First-principles data

MACE-MPA-0+D3(BJ) (machine-learned potential) run on orthorhombic BiCuSCl2 (space group Cmcm), neutral interstitial bismuth (Bi(i)), supercell size: 30 atoms, reference: pure elements finished: energy of formation = 2.14 eV
PBE run on orthorhombic TaTiSiGe (space group Pmmn), (100)-oriented surface, thickness t = 7.2 Å finished: surface energy per unit area = 1.73 J/m²